DFT results

HSE06 on r²SCAN geometries gives an O atom (bonded to 1 In, 1 Ga and 2 Zn; 3.80 Å from the defect) at an O vacancy (charge 0; the missing O was bonded to 1 In, 1 Ga and 2 Zn; nearest metals Zn at 1.8 Å, Ga at 1.9 Å, In at 2.0 Å, Zn at 2.5 Å and Zn at 3.7 Å) in a-InGaZnO4 obtained at a quenching rate of 270 K ps⁻¹ (remark: such values missed their lab check; a learned potential made the glass) a quadrupole coupling C_Q of ¹⁷O of -2.44 MHz.